Computed values

short-circuited TiN(111)/Al0.67Sc0.33N(0001)/TiN(111) capacitor with a wurtzite film and Ti-terminated electrodes, 8 cation planes thick, ordered alloy with zigzag chains of the rarer cation, rock-salt TiN strained to fit the film, abrupt single-domain model, with 1/3 H added for each outermost cation at its top interface, polarized toward the top interface, planes counted from the interface that the polarization points away from | r2SCAN+rVV10 (remark: not checked against measurements; the electrode is strained by up to 5.6%) | mean QTAIM charge of the cations in cation plane 1 2.15 e | mean QTAIM charge of the cations in cation plane 2 2.23 e | mean QTAIM charge of the cations in cation plane 3 2.23 e | mean QTAIM charge of the cations in cation plane 4 2.23 e | mean QTAIM charge of the cations in cation plane 5 2.23 e | mean QTAIM charge of the cations in cation plane 6 2.23 e
amorphous InGaZnO_x (In/Ga/Zn molar ratio 3/1/1), In atom (bonded to 5 O and 1 H; to 6 O without the defect; 2.04 Å from the defect) at an O vacancy holding one H (charge +1; as H on metal; the missing O was bonded to 4 In; nearest metals In at 2.1 Å, In at 2.2 Å, In at 2.6 Å, In at 2.6 Å and In at 3.7 Å) | HSE06 on r2SCAN geometries (remark: such values missed their lab check, which had only other elements; a learned potential made the glass) | nuclear quadrupole interaction constant C_Q(¹¹⁵In) 164 MHz
Ge-H cleavage, GeH(SiH3)2-H cluster for SiGe, F⁻ with NH4⁺, aqueous, direct mechanism with no adduct intermediate, 3 additional explicit waters, preformed etchant complex at 1 mol/L | ωB97M-V/C-PCM//B3LYP-D4 (remark: this method missed its lab check) | Gibbs free energy of the reactant complex relative to the separated reactants at 25 °C 45.1 kJ/mol | Gibbs energy of the transition state relative to the separated reactants (Ge-F forms, Ge-N forms, Ge-H breaks and H transfer, 25 °C) 150.7 kJ/mol | relative Gibbs energy of the post-reaction complex (25 °C, separated reactants as zero) 51.3 kJ/mol
a-InGaO (In:Ga = 2:1), In atom (bonded to 6 O at 2.06 to 2.37 Å) (the lower in coupling of 2 such), sample 4, generated by quenching, no defect introduced | r2SCAN (remark: such values missed their lab check, which had only other elements; a learned potential made the glass) | nuclear quadrupole interaction constant C_Q(¹¹⁵In) -186 MHz | quadrupolar asymmetry 0.69
a-InGaO (In:Ga = 1:5), metal with a share of the trapped electrons at an O vacancy holding one H (charge -1; with two electrons trapped on metals) | LAK on r2SCAN geometries (remark: such values missed their lab check; a learned potential made the glass; some sites may ionize in a larger cell; some sites aren't minima in HSE06; some sites include a lasting rearrangement of the glass; most sites are probably less stable than at charge +1) | mean absolute ⁷¹Ga quadrupolar coupling constant C_Q over 42 sites where that atom is Ga 23.1 MHz | smallest magnitude of the ⁷¹Ga quadrupole coupling constant C_Q over 42 sites where the metal is Ga 6.3 MHz | max abs(C_Q) of ⁷¹Ga for 42 sites with Ga as that atom 43.0 MHz | 1σ scatter in the magnitude of C_Q(⁷¹Ga) over 42 sites occupied by Ga 6.6 MHz | mean ⁷¹Ga quadrupolar coupling strength C_Q (magnitude) over 25 sites bonded to 3 O 24.4 MHz | mean ⁷¹Ga NQCC magnitude C_Q, averaged over the 9 sites bonded to 3 O and 1 H 22.6 MHz
Ge(110), with one H on each top Ge atom, etch step (*Ge)(*GeH)2GeBr + HBr(g) → (*GeH)2GeBr2 + *GeH (HBr breaking the Ge-Ge back bond), 1.36 nm² cell | transition-state theory on RPBE//r2SCAN+rVV10 (remark: r2SCAN+rVV10 missed its lab check on barriers) | log10 of the elementary-step rate per free surface site in s⁻¹ from the gas at p = 1 Torr and T = 25 °C -30.2 | log10 of the elementary-step rate per free surface site in s⁻¹ from the gas at p = 1 Torr and T = 250 °C -15.7 | log10 of the elementary-step rate per free surface site in s⁻¹ from the gas at p = 1 Torr and T = 600 °C -7.8
bilayer of GaSe-type GaInS2 (S-In-Ga-S from the bottom) on SnSe2 in AbC AbbA stacking, registry given bottom first, anions in caps, strained to a shared lattice constant a | optB86b-vdW (remark: not checked against measurements) | theoretical band-gap energy 0.65 eV
single W adatom on Cu(111) with Ga in a quarter of its top layer | transition-state theory on PBEsol with r2SCAN+rVV10's prefactor (remark: not checked against measurements; functionals disagree on its spin; the added element's arrangement is assumed) | hopping rate per path in the easiest direction at 25 °C 9.9e+08 s⁻¹ | hopping rate per path in the easiest direction at 100 °C 4.1e+09 s⁻¹ | hopping rate per path in the easiest direction at 250 °C 2.1e+10 s⁻¹ | hopping rate per path in the easiest direction at 400 °C 5.1e+10 s⁻¹
HfSiO4 (I41/amd, tetragonal), Si-site vacancy, charge +2, spin 2, about Cs symmetry, nucleus: Hf with 8 O at 2.06 to 2.30 Å, 4.68 Å from the atom with the most spin | PBEsol on HSE06 geometries (remark: a lower, rearranged state exists; the state is in doubt) | atomic spin population (Voronoi partitioning) -0.013 electrons
polar o-phase (Pca21) HfO2 (101) film with 6 layers of metal ions and vacuum on both sides, Ps along c, 1 × (F⁻ adsorbed on the + face, F replacing O on the − face) per cell of area 36 Å² | r2SCAN on r2SCAN+rVV10 geometries (remark: not checked against measurements; the bare film is only metastable) | formation energy per surface charge pair from the bare film and HF, with H2O as byproduct (negative values are favorable) -4.369 eV
H diffusion along the Σ17 (530)[001] symmetric tilt grain boundary in bcc Mo | RPBE (remark: the same calculation in r2SCAN missed its lab check) | excess energy of H on a substitutional site over the most favorable H configuration there 1.23 eV | relative energy of interstitial H, referenced to the most stable H state there 0.00 eV
CuCl surface with (110) orientation, ligand transfer Cl* + HBr → Br* + HCl, which hands Br to a top Cu atom (originally bonded to 3 Cl), 1.60 nm² supercell | r2SCAN+rVV10 (remark: this method missed its lab check on barriers; a lower path may exist; the whole slab distorted, so it may not be the real surface) | activation barrier relative to the adsorbed state 0.39 eV | energy of the TS referenced to the separated reactants 0.00 eV | reverse activation energy from the adsorbed products 0.62 eV | overall activation energy with desorption included, taken as the largest climb from any state to a later one 0.39 eV